| Compound | Space group | Case | Functional | Average DOS within approximately ±0.4 eV of the Fermi level [states/eV per atom] |
|---|---|---|---|---|
| tetragonal Ca2IrCuN | P4/mmm | neutral Cu self-interstitial, supercell of 30 atoms | BEEF-vdW | 0.363 |
| orthorhombic In3GeO6 | Cmc21 | - | rMS-RPBEl | 0.108 |
| alpha-pentatantalum trisilicide | - | Sn atom occupying a Ta lattice site (11-fold site), dopant: Sn, 5% | HSE06 hybrid DFT | 0.306 |
| tetragonal BaIr4Si4 | I4/m | Sb atom occupying a Si lattice site, sublattice concentration 1/12 | HSE06 hybrid DFT | 0.237 |